At the r²SCAN level, the (100) surface of MnFe3 in #139 (5.1 Å thick) shows a calculated band gap of 0.00 eV.